| Formula | Space group | Case | Theory | Remark | Result |
|---|---|---|---|---|---|
| SiHBr<sub>2</sub>* dissociation to SiHBr* + Br* at the (110) surface of tungsten | - | - | rev-vdW-DF2 | this method missed its lab check | activation barrier from the adsorbed reactant 0.00 eV |
| rutile GeO<sub>2</sub> | P4<sub>2</sub>/mnm, #136 | W-for-Ge substitution (W<sub>Ge</sub>), +2 charge state, 1 × 10²⁰ defects per cm³, excluding scattering by free carriers, isotropic average | HSE06 (partly with r2SCAN force constants) + T-matrix and Boltzmann transport | the same calculation in r2SCAN missed its lab check on dopants that give free carriers; the defect's scattering is probably a little low | lattice thermal conductivity at 300 K (with only the defect's force-constant change) 41.5 W/(m K) |
| amorphous In-Ga-Zn oxide (In:Ga:Zn = 1:3:6) | - | O atom (bonded to 1 In, 1 Ga and 1 Zn; 3.52 Å from the defect) at interstitial H (charge -1; as H on metal; nearest metals Zn at 1.7 Å, Ga at 1.9 Å, Ga at 2.8 Å, In at 2.8 Å and Zn at 2.9 Å) | r²SCAN | not checked against measurements; a learned potential made the glass; usually not the lowest form at this charge; without the cell's charged background, about 0.2 eV higher per unit of positive charge; with the core hole its sign may differ | initial-state O 1s binding-energy shift (relative to its element's mean in the defect-free film) -0.10 eV; initial-state O 1s binding-energy shift (relative to the same atom without the defect) -0.02 eV |
| aqueous cleavage of the Si-O bond of Si(OH)3-OAl(OH)3⁻ (a cluster model of a silicate of Al) by HF with H3O⁺ | - | 3 additional explicit water molecules, 1 M preassociated etchant, associative pathway | PBE0-D3(BJ)/SMD//B3LYP-D4 | this method missed its lab check; the metal has fewer neighbors than in many solids, so may react far more easily than its film; the metal may hold too few waters; forms with a further bridge, which can be much lower, were left out | Gibbs energy barrier at 25 °C (largest rise from the reactants or any minimum reached first) 47.8 kJ/mol; log10 of the Eyring rate per bond in s⁻¹ (25 °C, 1 mol/L of preassociated etchant) 4.4 |
| combined attack of HF and H<sub>3</sub>O⁺ on a Ti(OH)<sub>3</sub>-OTi(OH)<sub>3</sub> cluster representing TiO<sub>2</sub> with Ti–O bond rupture in aqueous medium | - | 3 additional explicit water molecules, 1 M preassociated etchant, incoming ligand binds to the metal first | ωB97M-V/C-PCM//B3LYP-D4 | this method missed its lab check; no saddle was found, so a constrained structure stands in for it; includes the metal's uptake of water; the metal may hold too few waters; forms with a further bridge, which can be much lower, were left out | Gibbs energy of the second transition state relative to the separated reactants (Ti-O breaks, 25 °C) -26.2 kJ/mol |
| gaseous CuCl(OH2) | - | name: aquachlorocopper | G0W0@ωB97X-D3(BJ)//ωB97X-D3(BJ) | not checked against measurements | binding energy of occupied level 7 (counted from the highest, with levels of like energy grouped) 18.2 eV; binding energy of occupied level 8 (counted from the highest, with levels of like energy grouped) 21.6 eV; binding energy of occupied level 9 (counted from the highest, with levels of like energy grouped) 22.5 eV; binding energy of occupied level 10 (counted from the highest, with levels of like energy grouped) 35.2 eV |
| bare 2×2-reconstructed Si(111) containing adatoms and rest atoms, following chlorine adsorption to 11.7 × 10¹⁴ cm⁻² | - | reaction 1/2 Cl2(g) → Cl(surface), A = 1.53 nm² per surface cell | rev-vdW-DF2//r2SCAN+rVV10 | r2SCAN+rVV10 missed its lab check on metals; a rebuilt layer, which a real surface needn't reach | mean reaction energy (from zero up to this coverage) -2.19 eV; mean reaction energy (from 10.4 per nm² up to this coverage) -1.20 eV |
| a free-standing (010) film of 6 cation layers cut from antipolar orthorhombic (Pbca) HfO2 | - | indexed on a 10.0 × 5.2 × 5.0 Å cell, at +3% biaxial strain, bare | LDA on r2SCAN+rVV10 geometries | not checked against measurements; it may have no barrier to the lower form; only metastable | surface energy (mean of both faces, relative to the equally strained crystal) 1.7 J/m²; energy relative to the bulk monoclinic (P21/c) phase without strain 615.1 meV per cation; magnitude of the difference between its faces' vacuum levels 0.00 eV |
| amorphous indium gallium oxide with an atomic In:Ga ratio of 1:1 | - | In atom (bonded to 5 O at 2.04 to 2.36 Å), no defects, quench #6 | LAK on r2SCAN geometries | such values missed their lab check, which had only other elements; a learned potential made the glass; the sign means little, as η is near 1 | quadrupole coupling C_Q of ¹¹⁵In 257 MHz |
| 1L MgBr<sub>2</sub> on 1L HfSe<sub>2</sub> in parallel orientation with AbC BcA registry | - | stacking order: bottom → top, anions: uppercase, in-plane lattices: strained to match | HSE06 on r2SCAN+rVV10 geometries | not checked against measurements | computed band gap 1.4 eV |
| single Cu adatom on Al(111) with 0.25 ML Zn substituted into the top layer | - | - | RPBE | the same calculation in r2SCAN+rVV10 missed its lab check on metal adatoms; the added element's arrangement is assumed | adsorption energy from the free atom (negative if bound) -2.440 eV |
| hydroxylated monoclinic ZrO<sub>2</sub>(-111) surface (4.5 bridging OH/nm²) | - | C atom (bonded to 3 H and N; the higher in binding energy of 2 such) of intact adsorbed 1,3-dimethylimidazol-2-ylidene, θ = 0.75 nm⁻² | r2SCAN+rVV10 | a bond of the surface opens | bond length C-H 1.09 Å; bond length C-N 1.46 Å; height above the adsorbate-free surface's top heavy atom 1.7 Å |
| β-Si<sub>3</sub>N<sub>4</sub>(0001) covered with OH (6.0 nm⁻²) and NH (6.0 nm⁻²) | - | one impact of a neutral 50 eV Ar atom, incidence along the normal, b = 0.96 Å to O at height 1.2 Å above the top and b = 1.84 Å to H at height 1.1 Å above the top, aimed 0.1 Å from the highest Si atom, slab at 0 K, depths referenced to the host's highest atom, positive below, negative above | r2SCAN molecular dynamics | one trajectory, not a mean | kinetic energy of the slab (at 215.9 fs) 10.32 eV |
| AsGa | F-43m, #216 | Si_As at the perfect screw dislocation, Burgers vector 1/2⟨110⟩, line along ⟨110⟩, core structure: glide set, reconstructed with a double period, one defect per 16.0 Å of line | HSE06 on r2SCAN geometries | not checked against measurements | most stable charge state (at the core, Fermi level at mid-gap) -1 e; most stable charge state (in the bulk, Fermi level at mid-gap) -1 e; transition level above the bulk valence band (+1/-1, at the core) 0.46 eV |
| SnO2 (P42/mnm) with Se on 3.12% of the O sites (1.7×10²¹ cm⁻³) | - | periodic array of neutral dopants, at the undoped r2SCAN lattice, site symmetry m, no spin-orbit coupling | HSE06 on r2SCAN geometries | this method missed its lab check; another form is close in energy, and other methods may prefer it; other states lie between the host-like edges | computed change in the band gap on doping (between the host-like band edges) 0.308 eV |
| Hf | P6<sub>3</sub>/mmc, #194 | Ge on a lattice site (Ge<sub>Hf</sub>) | optB86b-vdW on r2SCAN geometries | not checked against measurements | solution energy (against bulk Ge) -0.72 eV |